compound	space group	system	theory	remark	²⁹Si HFC A$_{xx}$ (principal value of smallest magnitude) [MHz]	intermediate-magnitude principal value of the ²⁹Si hyperfine tensor [MHz]	silicon-29 hyperfine interaction along the principal axis of strongest coupling [MHz]
3C-SiC	-	Fe$_{Si}$ defect, 3C polytype, charge -1, spin 5/2, about Td symmetry, nucleus: Si with 4 C at 1.88 to 1.89 Å, 4.35 Å from the atom with the most spin, mean of 6 alike	DFT-HSE06	the isotropic part lacks core polarization	0.01	0.02	-0.53
diamond cubic Si	No. 227	nearest-neighbor Li$_{i}$–V$_{Si}$ pair, charge +1, spin 1, about C3v symmetry, nucleus: Si with 4 Si at 2.36 Å, 5.82 Å from the atom with the most spin, mean of 3 alike	DFT-HSE06	the isotropic part lacks core polarization	-3.41	-3.68	-6.48
beta-Si$_3$N$_4$	No. 176	nearest-neighbor Al$_{Si}$–Al$_{Si}$ pair, charge -1, spin 1/2, about Cs symmetry, nucleus: Si with 4 N at 1.69 to 1.75 Å, 3.43 Å from the atom with the most spin, mean of 4 alike	DFT-HSE06	the isotropic part lacks core polarization	2.36	3.73	3.83